First-principles data

CoNi₃Si₈ in Pmmm, antimony on the silicon site (Sb_Si) (next to 1 Co and 3 Ni), substitution level 1/16 | PBE | substitution energy: 1.9 eV
HfS2, Br substituting for S in a sheet, 1 in 24 | LDA (remark: doubtful: it includes the strain energy of another functional's geometry) | substitution energy: -0.1 eV
HfTe₂ in P3̄m1, indium on the hafnium site (In_Hf), substitution level 1/9 | PBE (remark: doubtful: it includes the strain energy of another functional's geometry) | substitution energy: 2.4 eV
Li₇Sn₂ in Cmmm, indium on the tin site (In_Sn) (next to 14 Li), substitution level 1/8 | PBE+rVV10L (remark: doubtful: it includes the strain energy of another functional's geometry) | substitution energy: 0.9 eV
Ti₄N₄SO in Cm, silicon on the nitrogen site (Si_N) (site 1 of 2), substitution level 1/12 | r2SCAN (remark: doubtful: it includes the strain energy of another functional's geometry) | substitution energy: 2.3 eV
ordered BaZr₀.₅Ti₀.₅O₃ in Fm3̄m, rubidium on the barium site (Rb_Ba), substitution level 1/8 | PBE | substitution energy: 4.3 eV
SrPdCdGa₂ in Cmme, magnesium on the cadmium site (Mg_Cd), substitution level 1/6 | PBEsol | substitution energy: 0.0 eV
Y₃C₂I in P3̄m1, phosphorus on the carbon site (P_C), substitution level 1/8 | r2SCAN | substitution energy: -2.0 eV
Hf2SiAs3 in P-4m2, P substituting for As (8-fold site), 1 in 12 | PET-OMAD-S (machine-learned potential) | substitution energy: -0.4 eV
ordered PtSe₁.₂₅Te₀.₇₅ in P3m1, arsenic on the tellurium site (As_Te) (site 1 of 3), substitution level 1/9 | MACE-MPA-0 (machine-learned potential) (remark: doubtful: it includes the strain energy of another functional's geometry) | substitution energy: 0.3 eV
ordered Mg₀.₂₅Cd₀.₅Zn₀.₂₅O in P3m1, lanthanum on the magnesium site (La_Mg), substitution level 1/4 | r2SCAN (remark: doubtful: it includes the strain energy of another functional's geometry) | substitution energy: -1.3 eV
Li₃PS₄ in Fmm2, germanium on the phosphorus site (Ge_P), -0.75% biaxial strain in the (110) plane (indexed on the ordered cell), 1 in 4 | SevenNet-0+D3(BJ) (machine-learned potential) | substitution energy: 0.4 eV